Calculated properties

K2SeS2 (Cmc21, #36) was studied in r2SCAN+rVV10, where its largest coupling of a longitudinal thickness vibration equals 3.8 %, its largest longitudinal piezoelectric strain coefficient equals 8.9 pC/N, its largest longitudinal piezoelectric stress coefficient equals 0.35 C/m², its largest transverse coefficient e31,f of a clamped film equals 0.23 C/m², its largest longitudinal piezoelectric voltage coefficient equals 114.1 mV m/N and its largest harvesting figure e31,f²/ε equals 0.8 GPa. LaRh2GeP (P4/nmm) was studied in DFT-r2SCAN, where its volume equals 18 Å³ per atom. Within DFT-r2SCAN, PrCaSrSbO6 (P-1, #2) is found to have a density of 5.60 g/cm³ and an energy above competing phases of 40 meV/atom. Pr6MoO12 (R-3) was studied in DFT-r2SCAN (remark: 4f moments left out), where its magnetic moment equals 0.0 μB per atom. Co6Ge2B (Amm2, #38) was studied in DFT-r2SCAN, where its formation energy equals 0.0 eV per atom. mullite-type Al4Bi2O9 was studied in G₀W₀@r2SCAN (with r2SCAN's spin-orbit coupling added), where its calculated least direct gap by G0W0 with spin-orbit coupling equals 4.69 eV and its calculated excess of the least direct gap over the band gap by G0W0 with spin-orbit coupling equals 0.00 eV. double perovskite SmBa2SbO6 was studied in Meep, on r2SCAN with the gap of HSE06, where its wire-grid extinction ratio at 193 nm equals 1.6 dB and its wire-grid transmittance at 193 nm equals 83 %. Zr4BN3 (Pm-3m) was studied in r2SCAN with the coupling to phonons, where its Sommerfeld coefficient γ in r2SCAN equals 8.87 mJ/(mol K²). Within HSE06, of the electrons alone, at long wavelengths, CaFe2O4-type Y2SrO4 is found to have a birefringence of 0.044 and a refractive index of 1.916. ZnHg2S3 (Cc, #9) was studied in DFT-HSE06, where its volume equals 24 Å³ per atom. Within DFT-r2SCAN, GaSiO3 (11-20) (P-31m, #162) is found to have a surface energy of 1.3 J/m². NdCaNaF6 (P3, #143) was studied in DFT-r2SCAN, where its lattice thermal conductivity in its best direction at 300 K by the Boltzmann equation in r2SCAN equals 3.96 W/(m K).